formula  space group  case  theory  remark  result
K2Li2Se4Ti  C222  -  DFT (LDA)  doubtful: it includes the strain energy of another functional's geometry  energy of formation -1.2 eV/atom
IrCo6Pt  P-6m2  neutral N interstitial, 24-atom cell, from the pure elements  DFT-r2SCAN  -  defect formation energy 0.7 eV
filled Re3B-type NPV3  -  -  DFT-PBEsol  -  density of states within about 0.2 eV of the Fermi level 0.738 states/eV per atom
Ca4TiN4  P-1  Ta substituting for Ti, 1 in 4  r²SCAN+rVV10  -  substitution energy 0.8 eV
In5Sn6  C2/m  -  DFT-r2SCAN  -  energy of formation 0.1 eV/atom
HfLiN3Zr  C2/m  -  PET-OMat-S (machine-learned potential)  -  energy of formation -1.6 eV/atom
V2CS  R-3m  I substituting for S, 1 in 7  DFT-r2SCAN  -  lattice constant a 3.159 Å; lattice constant c 16.58 Å; mean distance from the doped site to its 6 nearest neighbours 2.690 Å; change in volume per atom 4.450 %
Ag5BaZn2(010) slab  Immm  11.4 Å slab  mBEEF  -  density of states within about 0.2 eV of the Fermi level 0.381 states/eV per atom
HfZr3  Pmm2  neutral Hf-on-Zr antisite (site 2 of 3), 32-atom cell  DFT-r2SCAN  -  mean outward shift of the defect site's first shell of neighbours -0.011 Å; largest shift of a host atom 0.013 Å
Al4CoPt2  R-3m  Al_{i}^0 defect, pure-element reservoirs, 28-atom supercell  rVV10  doubtful: it includes the strain energy of another functional's geometry  defect formation energy 2.0 eV
HfSe3TeZr  Pm  -  rVV10  -  calculated gap between filled and empty levels 0.000 eV
AlO4W  C2/m  Se_{O} defect (site 3 of 3), 1 in every 24 substituted  DFT-r2SCAN  -  substitution energy 7.9 eV